Task: estimate the Stillinger-Weber (force field) result for Cd3ZnSe3S (space group Pm).
Answer: G<sub>H</sub> 33.27 GPa, E<sub>Hill</sub> 84.15 GPa and energy of mixing ΔE<sub>mix</sub> (reference states: Cd<sub>3</sub>ZnSe<sub>4</sub> and Cd<sub>3</sub>ZnS<sub>4</sub>, both in space group Pmm2) 3.131 meV per atom

Q: What does DFT-r2SCAN give for GaBNP (space group Pmn2<sub>1</sub>)?
A: The G<sub>H</sub> is 132.1 GPa, the E<sub>Hill</sub> is 316.6 GPa, the polycrystalline Poisson's ratio ν (Hill average) is 0.198, the Vickers hardness H<sub>V</sub> from an empirical formula is 19.95 GPa, the polycrystalline longitudinal sound velocity is 8.883 km s⁻¹ and the aggregate shear-wave velocity V<sub>S</sub> is 5.449 km s⁻¹.

Task: estimate the PET-MAD-S 1.6 (machine-learned potential) result for ordered In<sub>0.5</sub>Al<sub>0.125</sub>Ga<sub>0.375</sub>As<sub>0.5</sub>Sb<sub>0.5</sub> (space group R3m).
Answer: G<sub>H</sub> 27.22 GPa, E<sub>Hill</sub> 69.46 GPa, c<sub>11</sub> 93.31 GPa, c<sub>12</sub> 34.02 GPa, c<sub>13</sub> 27.24 GPa and c<sub>33</sub> 101.5 GPa

Q: What does MACE-MPA-0 (machine-learned potential) give for palladium nickel germanide (PdNiGe) (space group Amm2)?
A: The G<sub>H</sub> is 42.36 GPa, the E<sub>Hill</sub> is 116.3 GPa, the polycrystalline Poisson's ratio ν (Hill average) is 0.372, the polycrystalline longitudinal sound velocity is 4.696 km s⁻¹, the aggregate shear-wave velocity V<sub>S</sub> is 2.119 km s⁻¹ and the Θ<sub>D</sub> (elastic) is 295.5 K.

Q: What does SevenNet-l3i5 (machine-learned potential) give for YNbO4 (space group P21)?
A: The G<sub>H</sub> is 65.49 GPa and the E<sub>Hill</sub> is 169.7 GPa.

Q: What does PET-OMat-S (machine-learned potential) give for cadmium zinc mercury sulfide (Cd<sub>9</sub>Zn<sub>2</sub>HgS<sub>12</sub>) (space group Cm)?
A: The G<sub>H</sub> is 18.89 GPa, the E<sub>Hill</sub> is 50.78 GPa, the frequency of the highest optical mode at Γ in the computed cell is 288.7 cm⁻¹, the energy of mixing ΔE<sub>mix</sub> (reference states: Cd<sub>3</sub>ZnS<sub>4</sub> and Cd<sub>3</sub>HgS<sub>4</sub>, both in space group Cm) is -2.489 meV per atom, the polycrystalline Poisson's ratio ν (Hill average) is 0.344 and the polycrystalline longitudinal sound velocity is 4.092 km s⁻¹.

Q: What does PET-OMat-S+D3(BJ) (machine-learned potential) give for Sn2GeSi (space group R3m)?
A: The G<sub>H</sub> is 32.07 GPa, the E<sub>Hill</sub> is 79.55 GPa, the c<sub>11</sub> is 99.71 GPa, the c<sub>12</sub> is 30.56 GPa, the c<sub>13</sub> is 23.17 GPa and the c<sub>33</sub> is 106.3 GPa.

Q: What does PET-OMat-S (machine-learned potential) give for iron nickel silicide (FeNiSi<sub>2</sub>) (space group P2<sub>1</sub>)?
A: The G<sub>H</sub> is 109.8 GPa, the E<sub>Hill</sub> is 279.8 GPa, the polycrystalline Poisson's ratio ν (Hill average) is 0.274, the polycrystalline longitudinal sound velocity is 7.413 km s⁻¹, the aggregate shear-wave velocity V<sub>S</sub> is 4.136 km s⁻¹ and the Θ<sub>D</sub> (elastic) is 615.7 K.

Task: estimate the MACE-MPA-0+D3(BJ) (machine-learned potential) result for yttrium lutetium oxide (YLu<sub>3</sub>O<sub>6</sub>) (space group R3).
Answer: G<sub>H</sub> 76.06 GPa, E<sub>Hill</sub> 196.4 GPa, energy of mixing ΔE<sub>mix</sub> (reference states: Y<sub>2</sub>O<sub>3</sub> and Lu<sub>2</sub>O<sub>3</sub>, both in space group R-3c) 0.134 meV per atom, polycrystalline Poisson's ratio ν (Hill average) 0.291, polycrystalline longitudinal sound velocity 5.468 km s⁻¹ and aggregate shear-wave velocity V<sub>S</sub> 2.968 km s⁻¹

Q: What does DFT-PBE give for Zn<sub>2</sub>SO (space group P-4m2)?
A: The G<sub>H</sub> is 35.41 GPa, the E<sub>Hill</sub> is 94.25 GPa, the energy of mixing ΔE<sub>mix</sub> (reference states: ZnO and ZnS, both in space group F-43m) is 96.69 meV per atom, the polycrystalline Poisson's ratio ν (Hill average) is 0.331, the polycrystalline longitudinal sound velocity is 5.471 km s⁻¹ and the aggregate shear-wave velocity V<sub>S</sub> is 2.751 km s⁻¹.

Q: What does MACE-MPA-0 (machine-learned potential) give for Y2PBr3 (space group P4/mmm)?
A: The G<sub>H</sub> is 25.46 GPa, the E<sub>Hill</sub> is 65.32 GPa, the c<sub>11</sub> is 117.6 GPa, the c<sub>12</sub> is 26.79 GPa, the c<sub>13</sub> is 3.12 GPa and the c<sub>33</sub> is 149.7 GPa.

Q: What does DFT-r2SCAN give for cesium tantalum oxide (Cs<sub>3</sub>TaO<sub>8</sub>) (space group I-42m)?
A: The G<sub>H</sub> is 12.23 GPa, the E<sub>Hill</sub> is 32.39 GPa, the c<sub>11</sub> is 65.24 GPa, the c<sub>12</sub> is 22.79 GPa, the c<sub>13</sub> is 15.91 GPa and the c<sub>33</sub> is 43.83 GPa.